DFT results

Crystal, Symmetry, lab value, Functional, Remark, Result
cinnabar (HgS), -, "HgS (sphalerite, F-43m): electron mass 0.045 m_e", r2SCAN+rVV10, -, mean electron effective mass 0.53 m_e
ordered Mg0.25Cd0.75Ag, "R-3m, no. 166", -, PBEsol, -, net magnetic moment 0.00 μB/atom
strontium hafnium arsenide (SrHfAs2), "R-3m, no. 166", -, HSE06, -, density 7.01 g/cm³
lithium iron selenide (LiFeSe2), "I-42d, no. 122", -, r2SCAN, -, density 3.98 g/cm³; cohesive energy 3.62 eV/atom
rubidium molybdenum oxide (RbMoO3), "Pm-3m, no. 221", -, r2SCAN, the magnetic order is undecided, largest atomic moment 0.07 μB; magnetisation 0.02 T; size of the spin polarisation at Fermi level 4 %; lead of parallel spins over the best other order 2 meV per magnetic atom
PbNb3S6, P63/mcm, -, r2SCAN, -, width of the clear window above the lowest plasmon 0.64 eV; width of the hyperbolic range of photon energy 0.15 eV; chroma C* 1; lightness L* 66; redness a* 0.00; yellowness b* 1
manganese zirconium iodide (MnZr6I12), "R-3, no. 148", -, r2SCAN+rVV10, -, formation energy -1.01 eV/atom
H3AsO3, R3c, -, r2SCAN+rVV10, -, formation energy -1.12 eV/atom